Simulation summary

- La$_{4}$PSe$_{3}$ (Pm-3m): DFT (PBEsol) (remark: doubtful) mixing energy relative to LaSe and LaP in the Fm-3m structure -35.82 meV/atom